Calculated properties

HSE06 + one-dimensional multiphonon theory run on theta-Al₂O₃, magnesium atom occupying an aluminum lattice site, on the Al site with 6 O neighbours at a mean 1.93 Å, net spin 1 μB at charge 0 and 0 μB at charge -1 (remark: from an extrapolated curve; near or past the s-wave limit, so it only shows fast capture; such values missed their lab check badly, and real capture can be far faster) finished: direct multiphonon-emission cross section for valence-band hole capture at room temperature, q = -1 = 4.2e-12 cm², direct multiphonon-emission cross section for valence-band hole capture at 150 K, q = -1 = 8.1e-12 cm², direct multiphonon-emission cross section for valence-band hole capture at 450 K, q = -1 = 2.9e-12 cm², hole capture coefficient Cp at room temperature by direct multiphonon capture, initial charge state -1 = 1.9e-05 cm³/s, local Arrhenius activation energy of the cross-section for capturing a hole at charge -1, near 300 K = -0.02 eV
DD-r2SCAN + one-dimensional multiphonon theory with HSE06 coupling run on 4H-SiC (No. 186), vacant silicon site next to a carbon-on-silicon antisite, on the hexagonal site of Si and the quasi-cubic site of Si, net spin 2 μB at charge -2 and 1 μB at charge -3 (remark: the spin is unsure; from an extrapolated curve; such values missed their lab check badly, and real capture can be far faster) finished: σn (direct multiphonon, 300 K, q = -2) = 1.5e-20 cm²